C15 ZrV2 (Fd-3m) by PW91 => DOS within ~0.2 eV of EF 1.825 states/eV per atom